{"compound": "amorphous HfO2 bearing 6.7 OH groups per square nanometer", "system": "surface O atom (bonded to H and 3 Hf; 3.2 Å below the adsorbate-free surface's top heavy atom) beside reacted HI (split into I (on Hf) and H (on O)), adsorbate coverage of 0.84 per nm²", "method": "r²SCAN on r²SCAN+rVV10 geometries", "remark": "one small patch, and a learned potential made the glass; other products may be lower", "Bader charge of O (ground state) [e]": -1.36, "Bader charge of O (with the core hole, counting its charge) [e]": -1.03}
{"compound": "amorphous SiO2 bearing 4.1 OH groups per square nanometer", "system": "surface O atom (bonded to H and Si, and to Si of the adsorbate; donating an H bond to O; 0.1 Å below the adsorbate-free surface's top heavy atom) beside intact adsorbed SiCl2, adsorbate coverage of 0.69 per nm²", "method": "r²SCAN on r²SCAN+rVV10 geometries", "remark": "one small patch, and a learned potential made the glass; the surface is metastable, as it has a lower form; at best metastable, as a reacted form is lower", "Bader charge of O (ground state) [e]": -1.58, "Bader charge of O (with the core hole, counting its charge) [e]": -0.93}